Simulation summary

compound  symmetry  system  theory  remark  result
Ti2InN  No. 166  Sn_In defect, on 1 of 7 sublattice sites  r2SCAN  -  substitution energy 0.22 eV
ZnBi2F12  -  sheet  LDA  -  electron affinity 8.39 eV
CeIrSb  No. 62  neutral v_Ce defect, 24-atom host supercell  HSE06  -  calculated energy separation between the highest filled and lowest empty states 0.000 eV
Hf2InC (hafnium indium carbide)  No. 160  (11-20) face, t_film = 6.6 Å  vdW-DF  doubtful: it includes the strain energy of another functional's geometry  surface energy per unit area 2.06 J/m^2
YSeF  P4/nmm  (101) surface, 10.1 Å film  r2SCAN+D3(BJ)-ATM  -  electron affinity 2.54 eV
W3Mo3RuIr  No. 146  neutral v_W defect, 32-atom host supercell  r2SCAN  -  average nearest-neighbor outward relaxation at the defect site -0.055 Å; maximum host-atom displacement 0.148 Å
Ba3SrPd4Te4  No. 5  -  HSE06  -  mass density 6.877 g/cc; mean nearest-neighbor separation 2.958 Å; a 6.521 Å; b-axis length 16.31 Å; c lattice constant 6.518 Å; conventional unit cell angle β 90.24 deg
CrP (chromium phosphide)  No. 109  (100) face, t_film = 10.5 Å  PBEsol  doubtful  calculated band gap 0.00 eV
PdSeO3 (palladium selenite)  No. 12  2D form, 2-layer-thick film  HISS  -  m_e* 0.92 mₑ
HfMoO4 (110)  No. 141  t_film = 7.0 Å  HSE06  doubtful: two programs disagree under PBEsol  net magnetic moment μ 0.33 μB/atom
Ti6CoCu (100)  No. 139  t_film = 10.5 Å  EAM (force field)  -  surface energy per unit area 1.49 J/m^2
Zr4PdPt3In8  I4/mmm  -  PBEsol  -  calculated band gap 0.00 eV
A15 Zr3Au  Pm-3n  neutral Au vacancy, 32-atom cell  PBEsol  -  N(E) within ~0.4 eV of E_F 1.085 states/eV per atom
Sr2Cu2CoO2Se2  I4/mmm  (100) surface, 5.8 Å film  HSE06  -  VBM depth below vacuum 3.53 eV
Ti2AgAl3  No. 156  -  PBEsol  -  bulk modulus B_0 105 GPa
Zr4Ru  No. 87  neutral v_Ru defect, 25-atom host supercell  LDA  -  N(E) within ~0.4 eV of E_F 1.139 states/eV per atom